DFT results

| compound | symmetry | system | theory | remark | result |
|---|---|---|---|---|---|
| HfFe2O | Cmmm | spins 120° spiral | AM05 | - | largest spin moment on one atom 2.443 μB; energy relative to the parallel start 13.95 meV per Fe atom |
| K2BaMnV2O8 | P-3m1 | -1% biaxial strain in the (11-20) plane | HSE06 | - | largest spin moment on one atom 4.537 μB |
| Np2Te5 | P42/nmc | - | HISS | doubtful: the k-mesh, or the interpolation on it, may be too coarse | largest spin moment on one atom 3.833 μB |
| In2Ga2ZnCuO8 | Pm | +2% uniaxial strain along [010] | r2SCAN | - | largest spin moment on one atom 0.677 μB; energy relative to the unstrained cell 1.353 meV/atom; uniaxial stress, positive in tension 2.089 GPa |
| Zn7CuO8 | P4/mmm | - | PBEsol | doubtful: two programs disagree under PBEsol | largest spin moment on one atom 0.278 μB |
| AgMnO2 | P-1 | - | PBE0 | - | largest spin moment on one atom 3.732 μB |
| La2Mn2O5 | Pbam | +3% shear strain between [001] and [010] | HSE06 | - | largest spin moment on one atom 3.988 μB |
| Ba3SrFe2O9 | P-3m1 | - | r2SCAN+SOC | - | largest spin moment on one atom 2.470 μB; largest orbital moment on one atom, in size 0.003 μB |